formula & symmetry & method & computed energy gap [eV] \\
\hline
BaSr2In6O12 & P-6 & DFT-HSE06 & 3.5 \\